Relaxed structures from a DFT study of these cases:
- a Ga dangling bond (backed by three N) with added NH2 near the interface of Si3N4 on the polar faces of GaN
- a Ga dangling bond (backed by three N) near the interface of Si3N4 on the polar faces of GaN

They can include metastable forms and reference structures, such as a clean host or a free molecule. Learned potentials proposed many of the starting structures, and made any amorphous part.

A periodic cell (Ga75H22N147Si50), relaxed in r2SCAN:
294
Lattice="11.4786 0 0 -0.4415 11.4701 0 -0.2932 -0.2245 23.9293" pbc="T T T"
H 7.224 10.315 0.022
N 10.152 1.244 0.476
N 0.029 6.631 0.541
N 9.179 4.418 0.688
N 6.992 1.972 0.806
N 3.842 2.719 0.845
N 0.759 3.569 0.846
N 6.126 4.986 0.763
N 2.162 8.858 0.824
N 10.532 9.641 0.777
N 4.302 11.095 0.787
N 1.681 0.437 0.853
N 3.052 5.776 0.868
N 8.297 7.361 0.914
N 5.257 8.08 0.887
N 7.411 10.408 1.011
Ga 8.736 2.509 1.252
Ga 10.129 7.841 1.329
Ga 9.224 10.975 1.312
Ga 6.525 0.277 1.444
Ga 3.372 0.904 1.448
Ga 0.399 1.685 1.363
Ga 5.689 3.177 1.403
Ga 10.947 4.88 1.414
Ga 4.747 6.264 1.405
Ga 1.777 7.03 1.354
Ga 0.834 10.183 1.374
Ga 2.579 4.084 1.461
Ga 7.839 5.568 1.451
Ga 6.993 8.617 1.544
Ga 3.911 9.34 1.481
N 0.347 1.737 3.343
N 8.788 2.503 3.273
N 10.959 4.828 3.338
N 1.684 7.084 3.345
N 10.097 7.841 3.299
N 9.211 10.932 3.296
N 6.525 0.193 3.399
N 3.467 0.943 3.403
N 5.646 3.258 3.367
N 2.562 3.997 3.407
N 7.866 5.547 3.375
N 4.807 6.312 3.379
N 3.902 9.357 3.404
N 0.806 10.116 3.355
N 6.994 8.607 3.453
Ga 7.003 1.993 3.948
Ga 1.673 0.443 3.974
Ga 10.081 1.231 3.983
Ga 3.894 2.729 4.017
Ga 0.794 3.506 3.989
Ga 9.201 4.266 3.972
Ga 6.094 5.026 4.011
Ga 3.017 5.802 3.969
Ga -0.061 6.598 4.004
Ga 8.343 7.331 4.003
Ga 5.221 8.077 4.045
Ga 2.114 8.854 4.006
Ga 10.521 9.638 3.96
Ga 7.446 10.42 3.993
Ga 4.336 11.15 4.042
N 6.992 1.975 5.923
N 9.202 4.266 5.927
N 3.012 5.792 5.939
N 8.332 7.331 5.949
N 10.515 9.631 5.924
N 7.439 10.399 5.949
N 1.675 0.443 5.955
N 10.077 1.21 5.954
N 3.891 2.731 5.971
N 0.796 3.499 5.951
N 6.104 5.021 5.955
N -0.077 6.571 5.955
N 5.216 8.08 5.982
N 2.121 8.858 5.958
N 4.332 11.143 5.988
Ga 6.547 0.196 6.582
Ga 3.439 0.951 6.6
Ga 0.366 1.718 6.605
Ga 8.745 2.484 6.567
Ga 5.662 3.233 6.581
Ga 2.567 4.011 6.582
Ga 10.965 4.779 6.575
Ga 7.871 5.542 6.554
Ga 4.773 6.285 6.589
Ga 1.702 7.069 6.58
Ga 10.09 7.863 6.588
Ga 6.991 8.608 6.563
Ga 3.884 9.355 6.596
Ga 0.797 10.13 6.595
Ga 9.2 10.892 6.589
N 6.532 0.176 8.546
N 8.732 2.486 8.522
N 5.652 3.221 8.535
N 2.564 3.998 8.547
N 10.975 4.774 8.534
N 7.865 5.547 8.494
N 4.776 6.264 8.54
N 1.706 7.061 8.526
N 10.095 7.882 8.543
N 6.981 8.601 8.51
N 3.881 9.332 8.538
N 3.44 0.945 8.557
N 0.367 1.708 8.594
N 0.802 10.113 8.568
N 9.191 10.879 8.555
Ga 10.043 1.203 9.144
Ga 9.188 4.284 9.118
Ga -0.066 6.583 9.128
Ga 8.32 7.332 9.114
Ga 5.22 8.057 9.131
Ga 1.703 0.404 9.227
Ga 6.97 1.958 9.177
Ga 3.885 2.729 9.2
Ga 0.82 3.507 9.202
Ga 6.117 4.997 9.154
Ga 3.005 5.776 9.191
Ga 2.126 8.83 9.202
Ga 7.415 10.371 9.168
Ga 4.308 11.114 9.161
Ga 10.531 9.656 9.262
N 9.186 4.317 11.046
N 8.335 7.348 11.03
N 10.002 1.209 11.093
N 6.968 1.934 11.148
N 6.135 4.957 11.11
N 2.996 5.76 11.141
N -0.069 6.608 11.051
N 5.231 8.011 11.067
N 7.38 10.359 11.139
N 4.259 11.058 11.097
N 1.692 0.385 11.201
N 3.88 2.728 11.155
N 0.809 3.51 11.239
N 2.143 8.787 11.16
N 10.534 9.719 11.302
Ga 0.306 1.693 11.61
Ga 10.936 4.855 11.647
Ga 6.443 0.135 11.723
Ga 8.736 2.549 11.688
Ga 7.862 5.598 11.728
Ga 4.788 6.221 11.707
Ga 10.079 7.87 11.725
Ga 6.979 8.546 11.7
Ga 3.469 0.927 11.829
Ga 5.647 3.191 11.775
Ga 1.671 7.009 11.812
Ga 3.924 9.247 11.752
Ga 9.066 10.95 11.819
Ga 2.606 4.016 11.925
Ga 0.929 10.038 11.986
H 11.245 0.145 13.278
H 3.604 1.048 13.397
H 1.213 0.814 13.505
N 0.212 1.035 13.486
N 8.948 2.916 13.538
N 6.077 0.004 13.56
N 10.818 5.162 13.609
N 8.118 5.743 13.641
N 4.998 6.063 13.602
N 10.01 7.79 13.618
N 6.986 8.231 13.584
N 1.421 7.046 13.73
N 4.069 8.633 13.736
N 2.921 4.207 13.813
N 8.995 -0.06 13.913
N 5.568 3.11 13.869
N 1.563 9.711 13.947
H 0.077 4.574 13.976
H 6.54 3.377 14.07
Si 9.165 4.525 14.104
H 4.256 9.568 14.13
Si 8.415 7.398 14.162
Si 5.501 7.568 14.206
H 0.334 2.978 14.258
Si -0.202 6.826 14.275
Si 4.538 4.617 14.37
Si 2.396 8.264 14.476
H 9.277 10.915 14.493
Si 5.63 1.327 14.632
Si 6.939 11.142 14.621
Si 8.82 1.681 14.711
N 0.588 3.123 15.232
Si 0.14 1.064 15.336
N 7.265 1.354 15.293
Si 2.215 3.805 15.311
Si 1.026 10.503 15.312
N 1.854 0.697 15.355
N 10.801 10.821 15.599
N 9.212 4.287 15.773
N 8.49 7.869 15.85
N 10.103 1.757 15.851
N 3.455 2.708 15.875
N 5.699 7.631 15.914
N 6.598 10.149 15.933
N 4.734 0.441 15.956
N -0.375 6.784 16.009
N 4.697 4.844 16.092
N 2.797 8.018 16.171
Si 3.138 1.138 16.344
Si 10.555 3.35 16.254
H 9.099 5.106 16.361
N 1.924 5.175 16.389
Si 7.051 8.569 16.454
Si 9.855 7.668 16.9
Si 4.368 7.916 16.906
N 1.29 10.044 16.94
Si 4.575 3.365 17.023
Si 5.307 10.834 16.961
H 6.468 2.08 17.104
Si 3.42 5.385 17.207
Si 0.481 5.722 17.152
Si -0.376 10.493 17.306
N 4.248 9.555 17.538
N 11.073 4.158 17.633
Si 2.497 9.167 17.641
N 5.727 2.375 17.745
H 6.85 6.048 17.829
N 2.547 1.346 17.932
N 10.322 9.063 17.85
N 9.437 6.472 18.063
N 4.044 6.687 18.103
N 6.859 0.104 18.196
H 1.696 0.795 18.175
N 3.5 4.003 18.216
N 7.093 8.762 18.162
N 0.04 0.297 18.36
N 0.63 6.749 18.563
Si 7.973 6.014 18.781
Si 2.676 2.707 18.944
Si 7.391 10.354 18.909
Si 10.073 3.865 19.089
Si 5.921 1.273 19.174
N 9.65 2.201 19.218
N 8.382 4.452 19.35
H 8.65 2.178 19.382
Si 10.594 6.528 19.362
N 2.111 8.844 19.367
Si 10.391 0.667 19.517
Si 10.178 9.355 19.596
N 8.962 10.671 19.57
Si 6.509 8.115 19.725
Si 4.276 6.268 19.828
N 4.996 -0.078 19.974
N 1.325 3.012 20.001
Si 1.614 7.259 19.95
N 3.869 2.276 20.088
N 10.958 4.992 20.068
N 5.438 4.899 20.169
N 7.525 6.863 20.242
N 2.574 5.849 20.281
N 9.922 7.808 20.264
N 4.902 7.903 20.278
N 6.635 9.738 20.333
N 6.445 2.487 20.378
Si 7.117 4.085 20.437
N 2.163 0.313 20.563
Si 1.143 4.644 20.623
Si 1.72 10.064 20.62
N -0.005 9.839 20.714
Si 3.79 0.732 20.806
Si 4.92 3.356 20.759
Si 4.796 9.724 20.824
Si 1.134 1.571 21.091
H -0.369 10.654 21.223
N 11.001 0.903 21.252
Si 8.735 7.402 21.442
H 0.192 8.24 21.516
N 0.709 7.352 21.558
N 3.159 9.864 21.701
Si 7.283 10.094 21.92
N 8.365 0.291 22.178
N 7.365 4.331 22.18
N 0.782 4.825 22.331
N 9.562 6.04 22.347
N 8.229 8.747 22.326
N 4.522 3.636 22.411
N 5.551 10.14 22.427
H 7.561 0.819 22.536
N 4.106 0.946 22.483
Si 9.811 1.259 22.541
N 10.119 3.045 22.541
N 1.69 2.303 22.563
H 5.476 6.128 22.569
Si -0.155 6.236 22.637
Si 8.974 4.414 22.835
Si 5.784 4.733 22.94
Si 0.385 3.351 23.049
Si 4.068 10.827 22.963
Si 3.435 2.405 23.051
H 1.928 8.634 23.73
H 10.163 9.401 23.684
H 7.953 7.293 23.83
H 5.001 7.912 23.796

A periodic cell (Ga75H22N147Si50), relaxed in r2SCAN:
294
Lattice="11.4786 0 0 -0.4415 11.4701 0 -0.2932 -0.2245 23.9293" pbc="T T T"
H 7.23 10.3 0.022
N 10.152 1.241 0.469
N 0.028 6.628 0.542
N 9.178 4.415 0.689
N 6.992 1.967 0.804
N 3.84 2.715 0.844
N 0.758 3.566 0.846
N 6.122 4.98 0.761
N 2.162 8.853 0.822
N 10.532 9.636 0.776
N 4.299 11.093 0.785
N 1.68 0.432 0.852
N 3.052 5.772 0.869
N 8.296 7.354 0.915
N 5.258 8.075 0.887
N 7.412 10.402 1.01
Ga 8.736 2.504 1.249
Ga 10.128 7.836 1.329
Ga 9.225 10.971 1.309
Ga 6.525 0.271 1.44
Ga 3.371 0.9 1.448
Ga 0.399 1.681 1.36
Ga 5.688 3.172 1.401
Ga 10.946 4.876 1.415
Ga 4.747 6.259 1.406
Ga 1.776 7.025 1.354
Ga 0.835 10.178 1.372
Ga 2.577 4.08 1.461
Ga 7.836 5.562 1.452
Ga 6.993 8.611 1.545
Ga 3.911 9.336 1.479
N 0.349 1.729 3.341
N 8.789 2.495 3.272
N 10.96 4.821 3.339
N 1.685 7.076 3.345
N 10.097 7.832 3.299
N 9.213 10.925 3.294
N 6.527 0.185 3.396
N 3.468 0.935 3.403
N 5.647 3.25 3.365
N 2.562 3.989 3.407
N 7.866 5.54 3.375
N 4.808 6.304 3.38
N 3.904 9.35 3.402
N 0.808 10.108 3.353
N 6.995 8.599 3.453
Ga 7.004 1.984 3.946
Ga 1.675 0.435 3.972
Ga 10.083 1.223 3.982
Ga 3.895 2.722 4.016
Ga 0.795 3.497 3.99
Ga 9.202 4.258 3.971
Ga 6.095 5.018 4.011
Ga 3.018 5.794 3.97
Ga -0.06 6.591 4.004
Ga 8.344 7.323 4.004
Ga 5.223 8.069 4.045
Ga 2.117 8.846 4.005
Ga 10.523 9.629 3.957
Ga 7.447 10.412 3.991
Ga 4.338 11.141 4.041
N 6.994 1.964 5.921
N 9.205 4.256 5.925
N 3.015 5.781 5.939
N 10.519 9.618 5.92
N 7.441 10.387 5.946
N 1.68 0.43 5.955
N 10.081 1.199 5.954
N 3.895 2.721 5.97
N 0.799 3.486 5.953
N 6.106 5.01 5.956
N -0.074 6.56 5.956
N 8.335 7.322 5.95
N 5.219 8.07 5.983
N 2.125 8.846 5.957
N 4.337 11.131 5.987
Ga 6.552 0.183 6.583
Ga 3.446 0.94 6.596
Ga 0.37 1.704 6.605
Ga 8.746 2.475 6.562
Ga 5.664 3.222 6.581
Ga 2.571 4 6.582
Ga 10.968 4.767 6.575
Ga 7.873 5.532 6.553
Ga 4.775 6.275 6.59
Ga 1.705 7.058 6.581
Ga 10.094 7.851 6.591
Ga 6.994 8.599 6.566
Ga 3.887 9.344 6.598
Ga 0.8 10.115 6.591
Ga 9.203 10.876 6.584
N 6.541 0.162 8.549
N 8.733 2.476 8.516
N 5.654 3.209 8.536
N 2.569 3.984 8.546
N 10.979 4.759 8.533
N 7.869 5.535 8.494
N 4.779 6.252 8.541
N 1.71 7.046 8.527
N 10.1 7.868 8.545
N 6.986 8.59 8.513
N 3.884 9.32 8.54
N 9.197 10.858 8.546
N 3.454 0.932 8.553
N 0.375 1.685 8.602
N 0.807 10.092 8.563
Ga 10.034 1.182 9.124
Ga 9.191 4.273 9.117
Ga -0.061 6.567 9.13
Ga 8.324 7.319 9.116
Ga 5.225 8.045 9.132
Ga 1.727 0.373 9.208
Ga 6.972 1.947 9.175
Ga 3.888 2.717 9.203
Ga 0.825 3.494 9.203
Ga 6.121 4.986 9.155
Ga 3.008 5.763 9.193
Ga 2.13 8.813 9.21
Ga 7.427 10.357 9.179
Ga 4.318 11.1 9.164
Ga 10.536 9.642 9.268
N 9.189 4.304 11.045
N 8.339 7.334 11.033
N 9.994 1.185 11.069
N 6.971 1.925 11.148
N 6.139 4.947 11.111
N 2.998 5.744 11.142
N -0.064 6.584 11.053
N 5.237 8 11.067
N 4.273 11.044 11.1
N 1.736 0.336 11.197
N 3.883 2.715 11.158
N 0.81 3.457 11.233
N 2.143 8.774 11.166
N 7.405 10.35 11.151
N 10.545 9.705 11.306
Ga 0.331 1.577 11.493
Ga 10.947 4.824 11.648
Ga 6.459 0.119 11.722
Ga 8.738 2.536 11.674
Ga 7.866 5.587 11.734
Ga 4.791 6.211 11.708
Ga 10.085 7.854 11.725
Ga 6.987 8.539 11.701
Ga 3.491 0.913 11.841
Ga 5.65 3.184 11.773
Ga 1.673 6.996 11.816
Ga 3.925 9.232 11.75
Ga 2.601 4.002 11.929
Ga 9.099 10.944 11.862
Ga 0.927 10.027 12.013
H 3.666 1.07 13.41
H 10.856 2.126 13.409
N 0.079 1.372 13.483
N 8.981 2.905 13.534
N 6.073 0.002 13.556
H 1.031 1.74 13.566
N 10.804 5.165 13.599
N 5.011 6.061 13.603
N 10.006 7.789 13.618
N 6.989 8.231 13.585
N 8.108 5.734 13.653
N 1.417 7.046 13.737
N 4.076 8.622 13.735
N 2.925 4.232 13.817
N 8.982 -0.044 13.916
N 5.564 3.109 13.862
N 1.599 9.71 13.933
H 0.045 4.586 14.022
H 6.534 3.37 14.077
Si 9.169 4.528 14.114
H 4.258 9.559 14.127
Si 8.413 7.395 14.164
Si 5.507 7.567 14.206
Si -0.209 6.822 14.275
H 0.4 3.041 14.361
Si 4.546 4.618 14.369
Si 2.406 8.254 14.478
H 9.261 10.895 14.457
Si 5.591 1.322 14.613
Si 6.929 11.151 14.62
Si 8.795 1.7 14.741
N 1.762 0.734 15.292
Si 0.036 0.913 15.261
N 7.239 1.363 15.294
N 0.589 3.374 15.285
Si 2.22 3.901 15.339
Si 1.034 10.504 15.272
N 10.78 10.718 15.555
N 10.135 1.764 15.841
N 9.208 4.248 15.778
N 4.684 0.447 15.936
N 3.428 2.73 15.864
N 5.697 7.639 15.914
N 8.486 7.873 15.852
N 6.584 10.16 15.932
N -0.379 6.779 16.01
N 4.714 4.837 16.095
N 2.803 8.043 16.177
Si 3.066 1.163 16.305
Si 10.602 3.365 16.267
H 9.047 5.051 16.379
N 1.972 5.255 16.434
Si 7.047 8.578 16.454
Si 9.849 7.659 16.9
Si 4.375 7.931 16.914
N 1.31 10.088 16.912
Si 4.567 3.351 17.012
Si 5.285 10.851 16.952
H 6.457 2.066 17.095
Si 3.465 5.396 17.237
Si 0.495 5.741 17.165
Si -0.367 10.47 17.293
N 4.248 9.569 17.545
Si 2.499 9.19 17.629
N 5.718 2.364 17.735
N 11.073 4.184 17.656
H 6.845 6.047 17.834
N 10.334 9.051 17.849
N 2.499 1.366 17.901
N 9.428 6.477 18.072
N 4.084 6.702 18.117
N 6.848 0.111 18.189
H 1.645 0.819 18.155
N 3.516 4.001 18.221
N 7.087 8.768 18.161
N 0.024 0.282 18.332
N 0.62 6.766 18.576
Si 7.966 6.017 18.789
Si 2.668 2.711 18.933
Si 7.381 10.362 18.904
Si 10.074 3.878 19.097
Si 5.908 1.277 19.171
N 9.654 2.209 19.2
H 8.649 2.182 19.328
N 8.379 4.456 19.359
Si 10.586 6.536 19.37
N 2.105 8.86 19.354
Si 10.386 0.67 19.499
Si 10.173 9.36 19.592
N 8.956 10.675 19.558
Si 6.507 8.125 19.728
Si 4.283 6.283 19.843
Si 1.61 7.274 19.949
N 4.989 -0.079 19.972
N 1.327 3.024 20.001
N 3.867 2.27 20.07
N 10.953 5.005 20.084
N 5.436 4.907 20.178
N 7.518 6.87 20.246
N 2.574 5.864 20.277
N 9.914 7.818 20.27
N 4.902 7.917 20.294
N 6.632 9.748 20.332
N 6.436 2.491 20.372
Si 7.114 4.084 20.442
N 2.155 0.322 20.551
Si 1.142 4.656 20.625
Si 1.714 10.074 20.612
Si 4.91 3.358 20.748
N -0.01 9.847 20.708
Si 3.784 0.732 20.802
Si 4.791 9.73 20.824
Si 1.129 1.58 21.085
N 10.996 0.911 21.236
H -0.374 10.662 21.216
Si 8.728 7.41 21.447
H 0.186 8.247 21.52
N 0.707 7.362 21.561
N 3.15 9.871 21.697
Si 7.276 10.103 21.919
N 8.361 0.299 22.173
N 7.361 4.329 22.184
N 0.785 4.831 22.335
N 8.221 8.756 22.33
N 4.512 3.635 22.404
N 9.556 6.046 22.352
N 5.545 10.148 22.426
H 7.558 0.828 22.532
N 4.098 0.947 22.48
Si 9.809 1.263 22.532
N 10.119 3.049 22.538
N 1.685 2.303 22.561
H 5.468 6.126 22.573
Si -0.158 6.24 22.637
Si 8.971 4.417 22.836
Si 5.777 4.729 22.938
Si 3.429 2.405 23.05
Si 0.383 3.355 23.049
Si 4.06 10.829 22.961
H 1.927 8.627 23.729
H 10.163 9.396 23.683
H 7.95 7.284 23.832
H 5.004 7.905 23.796

A periodic cell (Ga75H22N147Si50, charge +1, net moment 1 μB), relaxed in r2SCAN:
294
Lattice="11.4786 0 0 -0.4415 11.4701 0 -0.2932 -0.2245 23.9293" pbc="T T T"
H 7.231 10.3 0.02
N 10.16 1.233 0.446
N 0.031 6.63 0.548
N 9.184 4.405 0.691
N 6.992 1.968 0.789
N 3.839 2.716 0.844
N 0.76 3.568 0.842
N 6.134 4.985 0.771
N 2.169 8.858 0.819
N 10.537 9.636 0.772
N 4.303 11.093 0.785
N 1.685 0.438 0.857
N 3.055 5.777 0.9
N 8.301 7.356 0.924
N 5.264 8.08 0.885
N 7.415 10.404 1.007
Ga 8.734 2.5 1.253
Ga 10.128 7.842 1.343
Ga 9.229 10.971 1.31
Ga 6.532 0.277 1.446
Ga 0.393 1.684 1.363
Ga 5.696 3.173 1.409
Ga 10.947 4.877 1.423
Ga 4.769 6.268 1.416
Ga 1.77 7.043 1.367
Ga 0.838 10.177 1.375
Ga 3.381 0.903 1.457
Ga 2.576 4.069 1.471
Ga 7.849 5.563 1.464
Ga 3.918 9.338 1.486
Ga 6.998 8.616 1.556
N 0.354 1.74 3.333
N 8.794 2.504 3.265
N 10.966 4.832 3.339
N 1.692 7.088 3.343
N 10.103 7.845 3.302
N 0.815 10.121 3.347
N 9.218 10.936 3.287
N 6.533 0.197 3.395
N 3.473 0.947 3.401
N 5.654 3.261 3.365
N 2.569 4.004 3.405
N 7.873 5.55 3.38
N 4.812 6.316 3.378
N 3.91 9.361 3.402
N 7 8.61 3.458
Ga 1.68 0.448 3.979
Ga 10.086 1.234 3.983
Ga 7.01 1.995 3.956
Ga 3.904 2.734 4.021
Ga 0.799 3.51 3.993
Ga 9.207 4.267 3.977
Ga 6.101 5.028 4.018
Ga 3.023 5.808 3.983
Ga -0.055 6.603 4.01
Ga 8.349 7.335 4.014
Ga 2.124 8.861 4.011
Ga 10.527 9.644 3.962
Ga 7.454 10.425 3.999
Ga 4.346 11.153 4.047
Ga 5.228 8.084 4.054
N 1.687 0.452 5.949
N 10.087 1.22 5.944
N 7.002 1.984 5.923
N 0.808 3.511 5.946
N 9.21 4.275 5.925
N 3.022 5.805 5.942
N 10.525 9.641 5.918
N 7.45 10.409 5.949
N 3.903 2.742 5.966
N 6.112 5.031 5.959
N -0.066 6.583 5.954
N 8.341 7.341 5.954
N 5.225 8.09 5.987
N 2.132 8.867 5.956
N 4.345 11.152 5.987
Ga 6.56 0.205 6.59
Ga 3.453 0.962 6.597
Ga 0.376 1.728 6.601
Ga 8.757 2.493 6.569
Ga 5.673 3.242 6.587
Ga 2.579 4.022 6.584
Ga 10.974 4.79 6.576
Ga 7.881 5.551 6.561
Ga 4.782 6.297 6.599
Ga 1.711 7.082 6.589
Ga 10.1 7.874 6.592
Ga 7.002 8.621 6.572
Ga 3.893 9.366 6.604
Ga 0.806 10.138 6.593
Ga 9.212 10.903 6.591
N 3.461 0.963 8.546
N 8.748 2.5 8.518
N 5.666 3.235 8.54
N 2.585 4.018 8.541
N 10.983 4.793 8.526
N 7.876 5.561 8.499
N 4.786 6.283 8.548
N 1.717 7.079 8.533
N 10.105 7.897 8.542
N 6.993 8.62 8.517
N 3.89 9.35 8.545
N 6.55 0.191 8.552
N 0.384 1.725 8.574
N 0.813 10.125 8.556
N 9.209 10.896 8.55
Ga 10.065 1.221 9.145
Ga 9.201 4.295 9.122
Ga -0.057 6.598 9.133
Ga 8.332 7.349 9.117
Ga 5.232 8.077 9.137
Ga 1.72 0.419 9.204
Ga 6.991 1.975 9.181
Ga 3.896 2.744 9.199
Ga 0.834 3.527 9.191
Ga 6.127 5.013 9.155
Ga 3.013 5.794 9.196
Ga 2.132 8.852 9.212
Ga 7.439 10.39 9.177
Ga 4.323 11.135 9.165
Ga 10.545 9.671 9.26
N 8.343 7.369 11.034
N 10.031 1.234 11.082
N 9.197 4.33 11.05
N 6.14 4.978 11.114
N -0.061 6.629 11.056
N 5.242 8.036 11.076
N 4.286 11.084 11.104
N 1.735 0.396 11.152
N 6.991 1.957 11.154
N 3.894 2.747 11.164
N 0.836 3.545 11.184
N 3.004 5.791 11.155
N 2.142 8.825 11.177
N 7.421 10.386 11.153
N 10.552 9.733 11.299
Ga 0.359 1.705 11.614
Ga 10.958 4.86 11.646
Ga 6.474 0.154 11.716
Ga 8.772 2.557 11.702
Ga 7.874 5.615 11.714
Ga 4.797 6.244 11.704
Ga 10.09 7.89 11.728
Ga 6.996 8.577 11.699
Ga 3.929 9.276 11.74
Ga 3.473 0.94 11.826
Ga 5.665 3.208 11.759
Ga 1.67 7.046 11.813
Ga 9.126 10.987 11.824
Ga 2.603 4.035 11.899
Ga 0.921 10.112 11.979
H 3.59 1.059 13.405
N 0.284 1.441 13.438
N 6.113 0.025 13.558
N 8.936 2.933 13.563
N 10.79 5.185 13.584
N 8.076 5.763 13.636
N 4.993 6.091 13.612
N 9.998 7.806 13.629
N 6.98 8.269 13.591
H 11.113 0.71 13.685
N 1.411 7.099 13.746
N 4.057 8.672 13.743
H 1.179 1.147 13.808
N 2.957 4.239 13.831
N 5.578 3.119 13.894
N 9.034 -0.018 13.951
H -0.026 4.514 14.01
N 1.55 9.793 13.98
H 6.558 3.378 14.078
Si 9.147 4.558 14.088
H 4.258 9.61 14.124
Si 8.4 7.408 14.151
Si 5.493 7.607 14.199
Si -0.222 6.82 14.271
H 0.362 2.661 14.437
Si 4.58 4.637 14.384
Si 2.386 8.322 14.488
H 9.305 10.924 14.508
Si 5.666 1.341 14.615
Si 6.971 11.165 14.625
Si 8.859 1.711 14.747
N 0.527 3.415 15.186
N 7.285 1.363 15.32
Si 2.127 3.921 15.315
Si 0.902 10.55 15.306
N 1.574 0.746 15.621
N 10.673 10.656 15.708
N 9.195 4.322 15.757
N 4.686 0.486 15.917
N 3.338 2.766 15.886
N 5.699 7.64 15.909
N 8.47 7.85 15.859
N 6.591 10.164 15.931
N 10.094 1.833 15.977
N -0.389 6.783 16.023
N 4.724 4.835 16.108
Si 10.607 3.466 16.205
N 2.818 8.024 16.175
Si -0.087 0.808 16.335
Si 3.068 1.171 16.315
H 9.012 5.109 16.365
N 1.956 5.271 16.425
Si 7.043 8.579 16.449
Si 9.801 7.577 16.908
Si 4.386 7.928 16.906
N 1.263 9.953 16.929
Si 5.287 10.861 16.932
Si 4.56 3.357 17.012
H 6.44 2.07 17.088
Si 3.452 5.406 17.222
Si 0.491 5.755 17.174
Si -0.377 10.186 17.33
N 4.246 9.581 17.529
N 11.067 4.216 17.643
Si 2.513 9.139 17.629
N 5.705 2.364 17.738
H 6.814 6.034 17.849
N -0.118 0.308 18.047
N 2.638 1.351 17.963
N 10.274 8.91 17.957
N 9.398 6.43 18.103
N 4.077 6.704 18.117
N 6.863 0.117 18.183
N 3.502 4.004 18.211
N 7.085 8.762 18.161
H 2.002 0.644 18.31
H 8.774 2.129 18.635
N 0.604 6.752 18.606
Si 7.929 5.984 18.808
Si 7.379 10.354 18.893
Si 2.68 2.734 18.967
N 9.65 2.198 19.147
Si 10.066 3.881 19.08
Si 5.928 1.266 19.172
N 8.361 4.42 19.352
Si 10.566 6.51 19.389
N 2.124 8.837 19.361
Si 10.367 0.679 19.451
N 8.982 10.668 19.523
Si 6.506 8.121 19.732
Si 10.108 9.289 19.665
Si 4.285 6.278 19.844
N 4.985 -0.065 19.962
N 1.298 3.024 19.977
Si 1.608 7.263 19.963
N 10.935 4.978 20.1
N 3.814 2.307 20.151
N 5.432 4.898 20.177
N 2.571 5.853 20.282
N 7.501 6.855 20.259
N 9.903 7.764 20.339
N 4.899 7.921 20.29
N 6.643 9.751 20.328
N 6.405 2.469 20.385
N 2.148 0.316 20.517
Si 7.124 4.031 20.451
Si 1.13 4.651 20.628
N -0.021 9.881 20.61
Si 1.724 10.06 20.596
Si 3.78 0.738 20.807
Si 4.904 3.368 20.777
Si 4.786 9.733 20.817
Si 1.134 1.59 21.068
H -0.381 10.694 21.127
N 10.995 0.928 21.156
Si 8.695 7.367 21.486
H 0.174 8.232 21.539
N 0.712 7.365 21.58
N 3.144 9.878 21.688
Si 7.266 10.095 21.927
N 8.365 0.286 22.154
N 7.367 4.3 22.186
N 0.785 4.828 22.339
N 8.208 8.745 22.331
N 4.52 3.643 22.431
N 9.549 6.022 22.374
N 5.535 10.147 22.415
H 7.564 0.823 22.511
N 4.084 0.94 22.483
Si 9.804 1.257 22.511
N 1.678 2.296 22.55
N 10.125 3.034 22.526
H 5.502 6.123 22.571
Si -0.162 6.235 22.659
Si 8.972 4.394 22.847
Si 5.794 4.726 22.953
Si 4.057 10.828 22.967
Si 3.433 2.405 23.053
Si 0.38 3.349 23.05
H 1.934 8.627 23.726
H 10.165 9.392 23.681
H 7.95 7.284 23.843
H 5.013 7.911 23.794
